DFT results

W3VC4 [Amm2] by hybrid DFT (HSE06) → E_f -0.18 eV per atom